When the etch step *In + *PH2 + HBr(g) → *In-Br + PH3(g) (HBr turning PH2 into PH3; once the site has reacted with 2 HBr) on bare InP(110) surface (1.47 nm² cell) is calculated with ωB97M-V//r²SCAN+rVV10 (remark: not checked against measurements; a lower path may exist; the reference surface relaxed to a lower form), the E_a from the adsorbed state is 0.16 eV, the ΔE_TS (relative to the separated reactants) is -0.21 eV and the reverse barrier from the adsorbed products is 1.73 eV. We ran HSE06-D3(BJ)//r²SCAN+rVV10 with a ωB97M-V cluster correction on the etch step (*Si)2(*SiH)SiI + HI(g) → (*Si)(*SiH)SiI2 + *SiH (HI breaking the Si-Si back bond) on (100) silicon with a 2×1 dimer reconstruction and every dimer atom singly H-terminated (1.18 nm² cell) (remark: r2SCAN+rVV10 missed its lab check on barriers; a lower path may exist) and found that its E_a (from the adsorbed state) is 1.72 eV, its ΔE_TS vs. isolated reactants is 1.52 eV, its reverse activation energy is 0.47 eV and its overall barrier height (largest energy of any state relative to any preceding state) is 1.72 eV. When the ligand transfer O* + SOF2 → O-SOF* + F*, which hands F to a top Mg atom (originally bonded to 5 O) on bare MgO(100) (1.41 nm² cell) is calculated with HSE06-D3(BJ)//r²SCAN+rVV10 (remark: not checked against measurements; other bonds change too; the saddle may be that of another motion), the E_a from the adsorbed state is 1.54 eV and the ΔE_TS (relative to the separated reactants) is -0.23 eV. We ran rev-vdW-DF2//r²SCAN+rVV10 on the reaction O-H* + SnCl4 → O-SnCl3* + HCl (first ligand exchange) on hydroxylated β-Ga2O3 substrate, (010) face, OH site density 5.8 nm^-2 (terminal) and 5.8 nm^-2 (bridging) (1.37 nm² cell) (remark: r2SCAN+rVV10 missed its lab check on barriers) and found that its E_a from the adsorbed state is 1.24 eV, its energy of the transition state above the separated reactants is -0.25 eV and its reverse barrier from the adsorbed products is 0.11 eV. When the reaction Si-O + H2S → Si-SH + H-O of one molecule with one Si-O bond in organosilicate glass (SiCOH) with one methyl group to each Si (modelled as Si22C22O33H66) (at the bond with the lowest transition state found) is calculated with rev-vdW-DF2 on r²SCAN+rVV10 geometries (remark: barely checked against measurements; the glass is a bond-switching model; probably about 0.2 eV too low, to judge by coupled cluster on molecules), the activation energy relative to the molecule's lowest-energy state next to the bond is 1.66 eV. When the reaction Zn-O + CH3OH → Zn-OCH3 + H-O of one molecule with one Zn-O bond in glassy InGaZnO4 (at one 1.97 Å bond picked for a low transition state, with the attacked Zn bonded to 4 O, and the leaving O to 2 Zn and 2 In at angles of 84°, 113° and 166° to the bond) is calculated with PBE0-D3(BJ) on r²SCAN+rVV10 geometries (remark: barely checked against measurements; a learned potential made the glass; other bonds change too; probably about 0.2 eV too low, to judge by coupled cluster on molecules; the search is unsure in glasses with a metal; the highest of 2 saddles; includes the molecule's move from another atom, where it may react more easily; a higher saddle may lie on the way), the activation energy relative to the molecule's lowest-energy state next to the bond is 0.02 eV. We ran r²SCAN+rVV10 on the reaction Ge-Ge + H2S → Ge-SH + H-Ge of one molecule with one Ge-Ge bond in glassy GeSe (at the bond with the lowest transition state found) (remark: barely checked against measurements; a learned potential made the glass; probably about 0.2 eV too low, to judge by coupled cluster on molecules) and found that its activation energy relative to the molecule's lowest-energy state next to the bond is 0.51 eV. When the reaction Al(CH3)3(g) + H* → Al(CH3)2* + CH4(g) (exchange with a surface group; the two bonds swap partners) at a surface Si atom on H-covered 3C-SiC(001)-2×1 (1.52 nm² cell) is calculated with ωB97M-V//r²SCAN+rVV10 (remark: not checked against measurements), the E_a from the adsorbed state is 1.64 eV, the energy of the transition state above the separated reactants is 1.08 eV, the reverse barrier from the adsorbed products is 1.76 eV and the overall barrier height, largest energy difference between any state and a later, higher one, counting desorption is 1.64 eV. When the reaction CH3(g) + H* → CH4(g) (abstraction by a radical) at a surface N atom on H-covered AlN(000-1) (H on three top atoms in four, 1.00 nm² cell) is calculated with HSE06-D3(BJ)//r²SCAN+rVV10 (remark: r2SCAN+rVV10 missed its lab check on barriers), the activation energy E_a measured from the adsorbed state is 0.53 eV, the ΔE_TS (vs. separated reactants) is 0.28 eV and the reverse barrier from the adsorbed products is 0.40 eV. When the reaction O-SiH2(NHtBu)* + H2O + H2O → O-SiH2(OH)* + tBuNH2 + H2O (co-reactant's ligand exchange; following O-H* + SiH2(NHtBu)2 → O-SiH2(NHtBu)* + tBuNH2; the grafted Si is bonded to one O of the surface) on α-cristobalite SiO2(101) with 4.9 single Si-OH groups per nm² (1.63 nm² cell) is calculated with ωB97M-V//r²SCAN+rVV10 (remark: r2SCAN+rVV10 missed its lab check on barriers; a higher saddle may lie on the way; a lower path may exist), the forward barrier, highest climb from a minimum to a saddle point is 0.92 eV, the energy of the transition state above the separated reactants is -0.21 eV and the back-reaction barrier (largest minimum-to-saddle climb) is 1.05 eV. When the ligand transfer F* + SiBr4 → Br* + SiFBr3, which hands Br to a top Li atom (originally bonded to 5 F) on LiF(100) (1.18 nm² cell) is calculated with RPBE//r²SCAN+rVV10 (remark: r2SCAN+rVV10 missed its lab check on barriers; the saddle may be that of another motion), the E_a from the adsorbed state is 1.03 eV, the ΔE_TS (relative to the separated reactants) is 1.31 eV, the reverse barrier from the adsorbed products is 1.04 eV and the maximum energy climb along the path through desorption, from any state to a later one is 1.31 eV. We ran r²SCAN+rVV10 on the etch step (*N)(*O)2Si(NH2) + HCl(g) → (*O)2SiCl(NH2) + *NH (HCl breaking the Si-N back bond) on a-Si2N2O with coverages of 1.7 nm⁻² for NH2, 3.4 nm⁻² for OH and 3.4 nm⁻² for NH (at the Si that starts bonded to O at 1.63, O at 1.64, N at 1.71 and N at 1.72 Å, whose 1.72 Å bond breaks, 1.18 nm² cell) (remark: this method missed its lab check on barriers; a proton is already shared or passed in the adsorbed state; its edge-sharing tetrahedra may be unusually reactive; one patch of a glass that a learned potential made; one site of one small amorphous model; the surface is metastable, as it has a lower form) and found that its E_a (from the adsorbed state) is 1.37 eV.